Crystal  Space group  System  Theory  Computed E_g [eV]  experiment
InAl8 intermetallic  I4/mmm, #139  (100) surface plane, 13.2 Å slab  DFT (r2SCAN)  0.0  -
MoRh intermetallic  P4/mmm, #123  (110) surface plane, 9.6 Å slab  hybrid DFT (HSE06)  0.0  bulk MoRh (phase not stated): band gap 0 eV (a metal, no gap)
NbPt2 intermetallic  Immm, #71  (110) surface plane, 6.8 Å slab  HISS  0.0  -
Sc2CoSiGe  C2/m, #12  -  vdW-DF3-opt2  0.0  -
CaAs2 (calcium arsenide)  Pnma, #62  (001) surface plane, 15.5 Å slab  HISS  0.0  -
Y2Ni6B (yttrium nickel boride)  Fm-3m, #225  (111) surface plane, 8.9 Å slab  WC  0.0  -
Hf3Co2Zn3 intermetallic  P-62m, #189  (10-10) surface plane, 11.6 Å slab  hybrid DFT (HSE06)  0.0  -
Au3Ga2Al intermetallic  -  (001) slab, approximately 10 Å in thickness, {001}-oriented with respect to the parent tetragonal axes  hybrid DFT (HSE06)  0.0  -